Relaxed structures from a DFT study of Si2H6 adsorbed on Si-terminated tetragonal MoSi2(112) precovered with 8.1 Cl per nm²

They can include metastable forms and reference structures, such as a clean host or a free molecule. Learned potentials proposed many of the starting structures, and made any amorphous part.

A slab (Cl10H6Mo24Si62), relaxed in rev-vdW-DF2 with the first 48 atoms held:
102
Lattice="12.8556 0 0 -3.222 9.6417 0 0 0 27.5" pbc="T T F"
Si 3.178 3.18 6
Si 9.606 3.18 6
Si -0.039 6.394 6
Si 6.389 6.394 6
Si 3.172 9.608 6
Si 9.6 9.608 6
Si 5.609 2.397 6.673
Si 12.036 2.397 6.673
Si 2.392 5.611 6.673
Si 8.82 5.611 6.673
Si -0.825 8.825 6.673
Si 5.603 8.825 6.673
Mo 1.581 1.583 7.321
Mo 8.009 1.583 7.321
Mo 4.793 4.797 7.321
Mo 11.22 4.797 7.321
Mo 1.576 8.011 7.321
Mo 8.004 8.011 7.321
Si 3.982 0.769 7.968
Si 10.41 0.769 7.968
Si 0.765 3.983 7.968
Si 7.193 3.983 7.968
Si 3.977 7.197 7.968
Si 10.404 7.197 7.968
Si 3.196 3.199 8.641
Si 9.624 3.199 8.641
Si -0.02 6.413 8.641
Si 6.407 6.413 8.641
Si 3.191 9.627 8.641
Si 9.619 9.627 8.641
Mo 5.597 2.385 9.289
Mo 12.024 2.385 9.289
Mo 2.38 5.599 9.289
Mo 8.808 5.599 9.289
Mo -0.836 8.813 9.289
Mo 5.591 8.813 9.289
Si 1.57 1.571 9.937
Si 7.997 1.571 9.937
Si 4.781 4.785 9.937
Si 11.209 4.785 9.937
Si 1.564 7.999 9.937
Si 7.992 7.999 9.937
Si 4 0.787 10.609
Si 10.428 0.787 10.609
Si 0.784 4.001 10.609
Si 7.212 4.001 10.609
Si 3.995 7.215 10.609
Si 10.423 7.215 10.609
Mo 3.197 3.193 11.238
Mo 9.602 3.195 11.231
Mo 3.183 9.618 11.223
Mo -0.025 6.404 11.268
Mo 6.406 6.39 11.281
Mo 9.607 9.613 11.272
Si 5.615 2.369 11.881
Si 2.41 5.603 11.866
Si 8.755 5.659 11.889
Si -0.822 8.824 11.873
Si 5.581 8.83 11.894
Si 12.003 2.379 12.037
Si 8.021 1.61 12.532
Si -1.456 4.741 12.565
Si 1.608 1.611 12.665
Si 4.796 4.771 12.7
Si 1.629 8.052 12.679
Si 8.035 8.024 12.77
Mo 4.013 0.785 13.125
Mo 3.989 7.217 13.108
Mo 10.37 0.797 13.197
Mo 7.226 3.927 13.222
Mo 0.885 4.04 13.177
Mo -2.386 7.233 13.184
Si 3.231 3.106 13.799
Si 0.085 6.4 13.841
Si 6.278 6.674 13.824
Si -3.072 9.554 13.789
Si 9.576 4.836 13.969
Si 2.977 9.339 14.373
Si 5.75 2.194 14.458
Si 9.163 2.594 14.511
Si 2.697 5.514 14.478
Si -0.536 8.714 14.481
Si 5.477 8.996 14.536
Si 11.768 1.36 15.143
Cl 0.018 3.216 15.438
Cl 6.742 5.265 15.391
Cl 9.794 6.399 15.532
Cl 2.399 8.743 16.317
Cl 5.402 2.479 16.503
Cl 2.828 5.27 16.547
Cl -0.955 8.94 16.518
Cl 8.876 2.579 16.589
Cl 5.728 8.564 16.573
H -0.305 5.875 16.745
Cl 11.82 0.717 17.093
Si -0.323 5.78 18.24
H 9.427 5.095 18.505
H 0.155 4.416 18.622
H 9.851 7.474 18.708
H 0.621 6.797 18.789
Si 10.361 6.117 19.068
H 10.367 5.985 20.555

A slab (Cl10H6Mo24Si62), relaxed in rev-vdW-DF2 with the first 48 atoms held:
102
Lattice="12.8556 0 0 -3.222 9.6417 0 0 0 27.5" pbc="T T F"
Si 3.178 3.18 6
Si 9.606 3.18 6
Si -0.039 6.394 6
Si 6.389 6.394 6
Si 3.172 9.608 6
Si 9.6 9.608 6
Si 5.609 2.397 6.673
Si 12.036 2.397 6.673
Si 2.392 5.611 6.673
Si 8.82 5.611 6.673
Si -0.825 8.825 6.673
Si 5.603 8.825 6.673
Mo 1.581 1.583 7.321
Mo 8.009 1.583 7.321
Mo 4.793 4.797 7.321
Mo 11.22 4.797 7.321
Mo 1.576 8.011 7.321
Mo 8.004 8.011 7.321
Si 3.982 0.769 7.968
Si 10.41 0.769 7.968
Si 0.765 3.983 7.968
Si 7.193 3.983 7.968
Si 3.977 7.197 7.968
Si 10.404 7.197 7.968
Si 3.196 3.199 8.641
Si 9.624 3.199 8.641
Si -0.02 6.413 8.641
Si 6.407 6.413 8.641
Si 3.191 9.627 8.641
Si 9.619 9.627 8.641
Mo 5.597 2.385 9.289
Mo 12.024 2.385 9.289
Mo 2.38 5.599 9.289
Mo 8.808 5.599 9.289
Mo -0.836 8.813 9.289
Mo 5.591 8.813 9.289
Si 1.57 1.571 9.937
Si 7.997 1.571 9.937
Si 4.781 4.785 9.937
Si 11.209 4.785 9.937
Si 1.564 7.999 9.937
Si 7.992 7.999 9.937
Si 4 0.787 10.609
Si 10.428 0.787 10.609
Si 0.784 4.001 10.609
Si 7.212 4.001 10.609
Si 3.995 7.215 10.609
Si 10.423 7.215 10.609
Mo 3.197 3.194 11.238
Mo 9.602 3.195 11.23
Mo 3.183 9.618 11.222
Mo -0.025 6.404 11.269
Mo 6.406 6.39 11.282
Mo 9.607 9.612 11.27
Si 5.616 2.37 11.88
Si 2.41 5.603 11.866
Si 8.756 5.657 11.89
Si -0.822 8.825 11.872
Si 5.581 8.831 11.894
Si 12.003 2.379 12.037
Si 8.02 1.611 12.533
Si -1.457 4.74 12.566
Si 1.609 1.611 12.665
Si 4.797 4.771 12.701
Si 1.628 8.052 12.677
Si 8.036 8.024 12.772
Mo 4.014 0.786 13.123
Mo 3.988 7.217 13.107
Mo 10.369 0.798 13.195
Mo 7.227 3.928 13.222
Mo 0.884 4.04 13.18
Mo -2.386 7.233 13.188
Si 3.231 3.107 13.799
Si 0.086 6.402 13.842
Si 6.277 6.678 13.824
Si -3.072 9.554 13.784
Si 9.577 4.843 13.976
Si 2.975 9.339 14.371
Si 5.753 2.195 14.457
Si 9.169 2.6 14.51
Si 2.696 5.515 14.477
Si -0.535 8.72 14.477
Si 5.473 9.001 14.535
Si 11.768 1.353 15.139
Cl 0.012 3.213 15.447
Cl 6.746 5.27 15.39
Cl 9.818 6.385 15.551
Cl 2.393 8.74 16.313
Cl 5.411 2.477 16.504
Cl 2.834 5.262 16.547
Cl -0.957 8.984 16.505
Cl 8.901 2.593 16.592
Cl 5.714 8.57 16.573
H -0.263 5.884 16.774
Cl 11.827 0.664 17.071
Si -0.258 6.015 18.267
H 1.192 3.187 18.732
H -1.574 6.593 18.681
H 0.831 6.956 18.657
H 11.642 3.097 19.056
Si 0.012 3.92 19.282
H 0.198 4.099 20.753

A slab (Cl10H6Mo24Si62), relaxed in rev-vdW-DF2 with the first 48 atoms held:
102
Lattice="12.8556 0 0 -3.222 9.6417 0 0 0 27.5" pbc="T T F"
Si 3.178 3.18 6
Si 9.606 3.18 6
Si -0.039 6.394 6
Si 6.389 6.394 6
Si 3.172 9.608 6
Si 9.6 9.608 6
Si 5.609 2.397 6.673
Si 12.036 2.397 6.673
Si 2.392 5.611 6.673
Si 8.82 5.611 6.673
Si -0.825 8.825 6.673
Si 5.603 8.825 6.673
Mo 1.581 1.583 7.321
Mo 8.009 1.583 7.321
Mo 4.793 4.797 7.321
Mo 11.22 4.797 7.321
Mo 1.576 8.011 7.321
Mo 8.004 8.011 7.321
Si 3.982 0.769 7.968
Si 10.41 0.769 7.968
Si 0.765 3.983 7.968
Si 7.193 3.983 7.968
Si 3.977 7.197 7.968
Si 10.404 7.197 7.968
Si 3.196 3.199 8.641
Si 9.624 3.199 8.641
Si -0.02 6.413 8.641
Si 6.407 6.413 8.641
Si 3.191 9.627 8.641
Si 9.619 9.627 8.641
Mo 5.597 2.385 9.289
Mo 12.024 2.385 9.289
Mo 2.38 5.599 9.289
Mo 8.808 5.599 9.289
Mo -0.836 8.813 9.289
Mo 5.591 8.813 9.289
Si 1.57 1.571 9.937
Si 7.997 1.571 9.937
Si 4.781 4.785 9.937
Si 11.209 4.785 9.937
Si 1.564 7.999 9.937
Si 7.992 7.999 9.937
Si 4 0.787 10.609
Si 10.428 0.787 10.609
Si 0.784 4.001 10.609
Si 7.212 4.001 10.609
Si 3.995 7.215 10.609
Si 10.423 7.215 10.609
Mo 3.197 3.193 11.237
Mo 9.602 3.195 11.23
Mo 3.183 9.618 11.223
Mo -0.025 6.404 11.268
Mo 6.406 6.39 11.282
Mo 9.606 9.612 11.272
Si 5.615 2.369 11.88
Si 2.41 5.604 11.865
Si 8.756 5.657 11.89
Si -0.823 8.824 11.873
Si 5.581 8.831 11.894
Si 12.003 2.379 12.037
Si 8.021 1.611 12.533
Si -1.456 4.741 12.565
Si 1.607 1.61 12.665
Si 4.797 4.77 12.7
Si 1.628 8.051 12.677
Si 8.036 8.024 12.771
Mo 4.013 0.785 13.124
Mo 3.989 7.217 13.107
Mo 10.369 0.798 13.197
Mo 7.227 3.927 13.222
Mo 0.885 4.04 13.177
Mo -2.386 7.233 13.187
Si 3.231 3.104 13.798
Si 0.087 6.401 13.842
Si 6.277 6.678 13.824
Si -3.075 9.554 13.79
Si 9.578 4.841 13.974
Si 2.976 9.338 14.368
Si 5.753 2.193 14.458
Si 9.167 2.599 14.511
Si 2.708 5.506 14.475
Si -0.538 8.717 14.48
Si 5.474 8.999 14.536
Si 11.769 1.365 15.141
Cl 0.016 3.223 15.437
Cl 6.746 5.269 15.389
Cl 9.819 6.383 15.546
Cl 2.395 8.739 16.314
Cl 5.408 2.474 16.504
Cl 2.857 5.257 16.544
Cl -0.964 8.957 16.513
Cl 8.886 2.594 16.59
Cl 5.719 8.57 16.575
H -0.136 5.982 16.768
Cl 11.819 0.721 17.091
Si -0.352 5.764 18.235
H -0.049 4.331 18.537
H -1.799 6.008 18.527
H 2.439 6.939 19.266
H 0.673 8.609 19.283
Si 0.992 7.175 19.543
H 0.725 6.877 20.982

A slab (Cl10H6Mo24Si62), relaxed in rev-vdW-DF2 with the first 48 atoms held:
102
Lattice="12.8556 0 0 -3.222 9.6417 0 0 0 27.5" pbc="T T F"
Si 3.178 3.18 6
Si 9.606 3.18 6
Si -0.039 6.394 6
Si 6.389 6.394 6
Si 3.172 9.608 6
Si 9.6 9.608 6
Si 5.609 2.397 6.673
Si 12.036 2.397 6.673
Si 2.392 5.611 6.673
Si 8.82 5.611 6.673
Si -0.825 8.825 6.673
Si 5.603 8.825 6.673
Mo 1.581 1.583 7.321
Mo 8.009 1.583 7.321
Mo 4.793 4.797 7.321
Mo 11.22 4.797 7.321
Mo 1.576 8.011 7.321
Mo 8.004 8.011 7.321
Si 3.982 0.769 7.968
Si 10.41 0.769 7.968
Si 0.765 3.983 7.968
Si 7.193 3.983 7.968
Si 3.977 7.197 7.968
Si 10.404 7.197 7.968
Si 3.196 3.199 8.641
Si 9.624 3.199 8.641
Si -0.02 6.413 8.641
Si 6.407 6.413 8.641
Si 3.191 9.627 8.641
Si 9.619 9.627 8.641
Mo 5.597 2.385 9.289
Mo 12.024 2.385 9.289
Mo 2.38 5.599 9.289
Mo 8.808 5.599 9.289
Mo -0.836 8.813 9.289
Mo 5.591 8.813 9.289
Si 1.57 1.571 9.937
Si 7.997 1.571 9.937
Si 4.781 4.785 9.937
Si 11.209 4.785 9.937
Si 1.564 7.999 9.937
Si 7.992 7.999 9.937
Si 4 0.787 10.609
Si 10.428 0.787 10.609
Si 0.784 4.001 10.609
Si 7.212 4.001 10.609
Si 3.995 7.215 10.609
Si 10.423 7.215 10.609
Mo 3.197 3.193 11.238
Mo 9.602 3.195 11.231
Mo 3.183 9.618 11.223
Mo -0.025 6.404 11.267
Mo 6.406 6.389 11.281
Mo 9.607 9.612 11.274
Si 5.615 2.369 11.881
Si 2.411 5.604 11.864
Si 8.756 5.657 11.892
Si -0.822 8.824 11.874
Si 5.581 8.831 11.893
Si 12.003 2.379 12.036
Si 8.02 1.611 12.533
Si -1.458 4.741 12.563
Si 1.608 1.611 12.664
Si 4.796 4.771 12.701
Si 1.629 8.053 12.68
Si 8.037 8.024 12.773
Mo 4.012 0.785 13.127
Mo 3.988 7.218 13.106
Mo 10.369 0.798 13.196
Mo 7.226 3.928 13.221
Mo 0.885 4.041 13.175
Mo -2.386 7.231 13.187
Si 3.229 3.108 13.798
Si 0.086 6.402 13.833
Si 6.277 6.676 13.822
Si -3.071 9.553 13.793
Si 9.579 4.835 13.977
Si 2.98 9.345 14.372
Si 5.743 2.202 14.459
Si 9.159 2.593 14.511
Si 2.694 5.519 14.473
Si -0.535 8.712 14.489
Si 5.477 8.997 14.535
Si 11.764 1.361 15.141
Cl 0.017 3.22 15.43
Cl 6.75 5.271 15.389
Cl 9.824 6.381 15.548
Cl 2.407 8.758 16.32
Cl 5.384 2.492 16.502
Cl 2.833 5.296 16.544
Cl -0.944 8.9 16.528
Cl 8.851 2.56 16.584
Cl 5.731 8.561 16.571
H -0.185 5.829 17.033
Cl 11.815 0.729 17.096
H 10.934 4.449 18.001
Si -0.694 5.244 18.312
H 1.359 2.788 18.401
H -1.076 6.37 19.218
Si 0.919 3.874 19.327
H 2.111 4.68 19.726
H 0.334 3.249 20.551

A slab (Cl10H6Mo24Si62), relaxed in rev-vdW-DF2 with the first 48 atoms held:
102
Lattice="12.8556 0 0 -3.222 9.6417 0 0 0 27.5" pbc="T T F"
Si 3.178 3.18 6
Si 9.606 3.18 6
Si -0.039 6.394 6
Si 6.389 6.394 6
Si 3.172 9.608 6
Si 9.6 9.608 6
Si 5.609 2.397 6.673
Si 12.036 2.397 6.673
Si 2.392 5.611 6.673
Si 8.82 5.611 6.673
Si -0.825 8.825 6.673
Si 5.603 8.825 6.673
Mo 1.581 1.583 7.321
Mo 8.009 1.583 7.321
Mo 4.793 4.797 7.321
Mo 11.22 4.797 7.321
Mo 1.576 8.011 7.321
Mo 8.004 8.011 7.321
Si 3.982 0.769 7.968
Si 10.41 0.769 7.968
Si 0.765 3.983 7.968
Si 7.193 3.983 7.968
Si 3.977 7.197 7.968
Si 10.404 7.197 7.968
Si 3.196 3.199 8.641
Si 9.624 3.199 8.641
Si -0.02 6.413 8.641
Si 6.407 6.413 8.641
Si 3.191 9.627 8.641
Si 9.619 9.627 8.641
Mo 5.597 2.385 9.289
Mo 12.024 2.385 9.289
Mo 2.38 5.599 9.289
Mo 8.808 5.599 9.289
Mo -0.836 8.813 9.289
Mo 5.591 8.813 9.289
Si 1.57 1.571 9.937
Si 7.997 1.571 9.937
Si 4.781 4.785 9.937
Si 11.209 4.785 9.937
Si 1.564 7.999 9.937
Si 7.992 7.999 9.937
Si 4 0.787 10.609
Si 10.428 0.787 10.609
Si 0.784 4.001 10.609
Si 7.212 4.001 10.609
Si 3.995 7.215 10.609
Si 10.423 7.215 10.609
Mo 3.197 3.193 11.238
Mo 9.602 3.195 11.231
Mo 3.183 9.618 11.223
Mo -0.025 6.404 11.268
Mo 6.406 6.39 11.281
Mo 9.607 9.613 11.272
Si 5.615 2.369 11.881
Si 2.41 5.603 11.866
Si 8.755 5.659 11.889
Si -0.822 8.824 11.873
Si 5.581 8.831 11.894
Si 12.003 2.379 12.037
Si 8.021 1.61 12.532
Si -1.456 4.741 12.565
Si 1.608 1.611 12.665
Si 4.796 4.771 12.7
Si 1.629 8.052 12.678
Si 8.035 8.024 12.77
Mo 4.013 0.785 13.125
Mo 3.989 7.217 13.108
Mo 10.37 0.798 13.197
Mo 7.226 3.927 13.222
Mo 0.885 4.04 13.178
Mo -2.386 7.233 13.184
Si 3.231 3.106 13.799
Si 0.085 6.401 13.841
Si 6.278 6.674 13.824
Si -3.073 9.554 13.789
Si 9.576 4.836 13.969
Si 2.977 9.338 14.373
Si 5.751 2.193 14.458
Si 9.163 2.594 14.511
Si 2.698 5.514 14.478
Si -0.536 8.715 14.481
Si 5.477 8.996 14.536
Si 11.768 1.361 15.143
Cl 0.018 3.217 15.438
Cl 6.742 5.265 15.391
Cl 9.794 6.399 15.532
Cl 2.399 8.742 16.318
Cl 5.403 2.479 16.503
Cl 2.831 5.27 16.547
Cl -0.955 8.943 16.517
Cl 8.876 2.58 16.589
Cl 5.728 8.564 16.573
H -0.3 5.879 16.742
Cl 11.82 0.717 17.093
Si -0.317 5.79 18.238
H 9.436 5.096 18.509
H 0.164 4.428 18.625
H 9.851 7.478 18.699
H 0.626 6.811 18.782
Si 10.367 6.125 19.066
H 10.375 6.003 20.554
